Simulation summary

crystal & system & functional & remark & surface energy per unit area (mean of both faces, relative to the crystal and free H2O at 0 K) [J m-2] \\
\hline
a free-standing (100) film of 8 cation layers cut from tetragonal (P42/nmc) HfO2 & indexed on a 3.6 × 3.6 × 5.2 Å cell, with 5 H2O taken up on each face per 37 Å² cell & r2SCAN+rVV10 & this method missed its lab check; it may have no barrier to the lower form; only metastable & -0.83 \\